Calculated properties

W4MoS6Te4, Cl dopant on a S site (site 2 of 6) in a sheet, on 1 of 18 sublattice sites
functional: HSE06 hybrid DFT
remark: doubtful
calculated largest energy gap near the Fermi level: 1.012 eV
net spin magnetisation per cell: 1 μB
largest atomic spin magnetic moment: 0.653 μB

RbMgH2F (space group P4/mmm), neutral Mg vacancy, 40-atom cell
functional: DFT (PBEsol)
remark: doubtful: the moment doesn't fit the electron count, so bands are partly filled on this k-mesh
net spin magnetisation per cell: 1.556 μB
largest atomic spin magnetic moment: 0.151 μB

triclinic Ca2Pt2Ga (space group P-1), Li dopant on a Ga site, on 1 of 6 sublattice sites
functional: AM05
electronic density of states near the Fermi level (within about 0.4 eV): 0.373 states/eV per atom

MgSc2Ir (space group Fm-3m)
functional: r2SCAN meta-GGA
cell parameter a: 6.673 Å
crystal density: 6.850 g/cm3
mean nearest-neighbour (NN) spacing: 2.889 Å
shortest interatomic contact: 2.889 Å